DFT results

With LDA, we obtain for an isolated sheet of gallium selenide (GaSe<sub>2</sub>) in P-1 (1 layer) an orientationally averaged effective hole mass (harmonic average) of 1.122 m_e.
With rev-vdW-DF2, we obtain for tantalum vanadium selenide (TaVSe<sub>5</sub>) in Pmn2<sub>1</sub> (remark: doubtful: the gap is so narrow that the bands may be inverted) an orientationally averaged effective hole mass (harmonic average) of 0.733 m_e.
Calculations on Bi2S3 in P31c with PBEsol yield an orientationally averaged effective hole mass (harmonic average) of 0.472 m_e.
Calculations on TiZr<sub>2</sub>HfS<sub>2</sub>O<sub>6</sub> in C2 with r2SCAN (remark: doubtful) yield an orientationally averaged effective hole mass (harmonic average) of 0.970 m_e.
With WC, we obtain for Al<sub>2</sub>SrS<sub>2</sub>Se<sub>2</sub> in Cccm an orientationally averaged effective hole mass (harmonic average) of 0.710 m_e.
Calculations on an isolated sheet of ordered As<sub>2</sub>S<sub>1.5</sub>Te<sub>1.5</sub> in Cm (1 layer) with LDA yield an orientationally averaged effective hole mass (harmonic average) of 0.307 m_e.
Calculations on cesium rubidium magnesium phosphide (CsRb<sub>3</sub>Mg<sub>4</sub>P<sub>4</sub>) in I4mm with LDA yield an orientationally averaged effective hole mass (harmonic average) of 0.734 m_e.
Calculations on AcHO<sub>2</sub> in P2<sub>1</sub> with HISS (remark: doubtful) yield an orientationally averaged effective hole mass (harmonic average) of 1.703 m_e.
With SCAN+rVV10, we obtain for Lu2O2Se in P63/mmc an orientationally averaged effective hole mass (harmonic average) of 0.667 m_e.
With LDA, we obtain for AuCsTe<sub>2</sub>Se in C2/c an orientationally averaged effective hole mass (harmonic average) of 0.796 m_e.
Calculations on calcium thallium iodide (CaTl<sub>2</sub>I<sub>4</sub>) in C2/m with TM yield an orientationally averaged effective hole mass (harmonic average) of 0.534 m_e.
With r2SCAN, we obtain for ordered Ba<sub>0.75</sub>Sr<sub>0.25</sub>O<sub>2</sub> in Fmmm (remark: doubtful) an orientationally averaged effective hole mass (harmonic average) of 1.079 m_e.
With AM05, we obtain for SrAs<sub>2</sub>Se<sub>2</sub>S<sub>2</sub> in P1 (remark: doubtful) an orientationally averaged effective hole mass (harmonic average) of 1.137 m_e.
With r²SCAN+rVV10, we obtain for ordered SrTe<sub>0.5</sub>Se<sub>2.5</sub> in Cmm2 an orientationally averaged effective hole mass (harmonic average) of 0.634 m_e, a median photon energy of the optical transitions of 3.689 eV and an E<sub>mix</sub> (ref. SrTe<sub>3</sub> and SrSe<sub>3</sub>, both P-421m) of -28.64 meV atom⁻¹.
Calculations on AlGaMgS<sub>3</sub>Te in P1 with PBEsol+D3(BJ) yield an orientationally averaged effective hole mass (harmonic average) of 1.168 m_e.
Calculations on tungsten vanadium rhenium telluride (W<sub>2</sub>VReTe<sub>8</sub>) in Imm2 with rev-vdW-DF2 yield an orientationally averaged effective hole mass (harmonic average) of 1.677 m_e.
Calculations on BeCdSSe in P3m1 with LDA yield an orientationally averaged effective hole mass (harmonic average) of 0.330 m_e.
Calculations on an isolated sheet of ordered W<sub>0.5</sub>Mo<sub>0.5</sub>Te<sub>2</sub> in Cmm2 (1 layer) with rVV10 yield an orientationally averaged effective hole mass (harmonic average) of 0.551 m_e.
Calculations on Zn2Ge2P3Sb in C2 with PBEsol yield an orientationally averaged effective hole mass (harmonic average) of 0.153 m_e, a polycrystalline shear modulus in the Voigt-Reuss-Hill approximation of 43.61 GPa, a Young's modulus E in the Hill approximation of 109.1 GPa, a highest zone-center phonon frequency of the computed cell of 366.2 cm-1, a Poisson's ratio from the Hill-averaged bulk and shear moduli of 0.251 and an isotropic aggregate V<sub>P</sub> of 5.269 km s⁻¹.
With v2-sregTM, we obtain for Sr<sub>6</sub>S<sub>5</sub>Se in C2/m an orientationally averaged effective hole mass (harmonic average) of 0.548 m_e.
With PBEsol, we obtain for potassium tantalum nitride (KTaN<sub>2</sub>) in I-42d an orientationally averaged effective hole mass (harmonic average) of 0.947 m_e, a polycrystalline shear modulus in the Voigt-Reuss-Hill approximation of 28.69 GPa, a Young's modulus E in the Hill approximation of 73.72 GPa, a c<sub>11</sub> of 113.7 GPa and a c<sub>12</sub> of 24.43 GPa.
With PBEsol, we obtain for Sr<sub>2</sub>ZnPBi in P2<sub>1</sub>/m (remark: doubtful: the gap is so narrow that the bands may be inverted) an orientationally averaged effective hole mass (harmonic average) of 0.065 m_e.
Calculations on an isolated sheet of CrPS<sub>3</sub>Te in C2/m (1 layer) with HSE06 yield an orientationally averaged effective hole mass (harmonic average) of 1.165 m_e and a largest on-site spin moment of 2.994 Bohr magnetons.
With LDA, we obtain for ordered Rb<sub>0.8</sub>K<sub>0.2</sub>I in I4/mmm an orientationally averaged effective hole mass (harmonic average) of 1.131 m_e.
With PBEsol, we obtain for ZnAgPS<sub>3</sub>O in P1 (remark: doubtful) an orientationally averaged effective hole mass (harmonic average) of 1.308 m_e.
Calculations on BiYO<sub>2</sub>Se in Cmcm with SG4 yield an orientationally averaged effective hole mass (harmonic average) of 0.563 m_e and an E<sub>mix</sub> (ref. Bi<sub>2</sub>O<sub>2</sub>Se and Y<sub>2</sub>O<sub>2</sub>Se, both I4/mmm) of 15.48 meV atom⁻¹.
Calculations on KGeF<sub>2</sub>Cl in P2<sub>1</sub>/m with r²SCAN+D3(BJ) (remark: doubtful) yield an orientationally averaged effective hole mass (harmonic average) of 1.267 m_e.
Calculations on PbCdBr2I2 in C2/m with r²SCAN+rVV10 yield an orientationally averaged effective hole mass (harmonic average) of 0.818 m_e.
Calculations on Cu<sub>2</sub>K<sub>2</sub>SiC<sub>3</sub> in I4mm with r2SCAN yield an orientationally averaged effective hole mass (harmonic average) of 0.990 m_e and an E<sub>mix</sub> (ref. KCuC<sub>2</sub> and KCuSi<sub>2</sub>, both P4/mmm) of 146.0 meV atom⁻¹.
With rSCAN, we obtain for ZnAlGaSiAs4 in I-4 an orientationally averaged effective hole mass (harmonic average) of 0.218 m_e and an E<sub>mix</sub> (ref. ZnGa<sub>2</sub>SiAs<sub>4</sub> and ZnAl<sub>2</sub>SiAs<sub>4</sub>, both I-42m) of 0.957 meV atom⁻¹.
Calculations on an isolated sheet of ZrHfS<sub>2</sub>Se<sub>2</sub> in C2/m (2 layers) with rVV10 yield an orientationally averaged effective hole mass (harmonic average) of 0.227 m_e.
Calculations on a sheet of Li2TeCl6 in P-31m (1 layer) with vdW-DF3-opt1 yield an orientationally averaged effective hole mass (harmonic average) of 2.856 m_e.